formula & space group & system & functional & remark & result \\
\hline
WC & P-6m2 & randomly placed H atoms on C sites, 5.9 per 100 lattice sites, or 12% of the C sites & GGA-PBEsol & - & RMS atomic displacement from lattice sites 0.11 Å; largest principal strain against the perfect crystal at equal volume (in any cell, uncertain by up to 2 points) 0.6 % \\
amorphous Al2O3 with 7.2 OH per nm² & - & reaction O-H* + Mo(NMe2)4 → O-Mo(NMe2)3* + HNMe2 (Mo(NMe2)4 = tetrakis(dimethylamido)molybdenum) at a full inhibitor layer of bis(dimethylamino)dimethylsilane (bound by SiMe2(NMe2)2 + H* → SiC4H12N* + C2H7N; 1.8 per nm²), less one molecule per cell,, 1.11 nm² cell & r2SCAN+rVV10 & not checked against measurements; an unconfirmed saddle; its electronic state is in doubt; one patch of a glass that a learned potential made; the slab has a lower form & activation barrier relative to the adsorbed state 0.60 eV \\
ScAl$_{3}$ & No. 221 & 1/2[1-10](111) slip, cut at d = 2.38 Å, in-plane biaxial strain ε$_{∥}$ = −2% (tension positive) & r²SCAN & not checked against measurements & unstable stacking-fault energy, also relaxed sideways 751 mJ/m²; position of the unstable stacking fault as a fraction of the slip vector (normal and lateral relaxation) 0.76 \\
CdS & No. 186 & IDB* inversion domain boundary on (10-10), ε$_{∥}$ = +2% (biaxial, in-plane, tension positive), repeat distance 28 Å & HSE06 on r2SCAN geometries & not checked against measurements; a shift away from the gap comes only from the repetition & computed narrowing of the energy gap E$_{g}$ -0.022 eV; valence band maximum relative to that of the perfect crystal 0.001 eV; conduction band offset relative to the perfect crystal (positive upward) 0.023 eV \\
gas-phase reaction GeH3(NH2) → GeH3 + NH2 & - & - & PBE0-D3(BJ) & not checked against measurements & BDE at 298 K 339.1 kJ mol⁻¹; ΔrS(298 K, 1 bar) 149 J/(mol K) \\
Si$_{3}$N$_{4}$ & - & N PKA, one simulation in a 182-atom β-Si$_{3}$N$_{4}$ cell at 0 K, 20.6 eV transferred to an atom outside the threefold axes with 3 bonds to Si, momentum tilted approx. 3° from [0001] and 34° from the direction of a bonded neighbour, N atom at forward distance 2.9 Å and lateral offset 0.1 Å & r²SCAN & not checked against measurements & stored energy E$_{stored}$ of the displacement damage after structural relaxation 6.70 eV \\
Σ7 (111) twist grain boundary in fcc Cu & - & - & r²SCAN & not checked against measurements & work of separation 2.72 J/m2 \\
a-SiO$_{2}$ with OH coverage of 4.1 nm⁻² & - & Cl atom (in ClHf; bonded to Hf) of the adsorbed product of the step O-H* + (O)2HfCl2* → (O)3HfCl* + HCl (earlier: HfCl4 binds at O-H and loses Cl as HCl, then the grafted group loses Cl as HCl to another O-H), adsorbed at an areal density of 0.69/nm² & PBEsol ΔSCF on r2SCAN+rVV10 geometries & its lab check passed, but had no case like this; one small patch, and a learned potential made the glass; the surface is metastable, as it has a lower form; the product may have lower forms & Cl 2p3/2 core-level binding energy (CLBE, from the surface's pre-adsorption vacuum level, aligned to one measured peak) 205.24 eV \\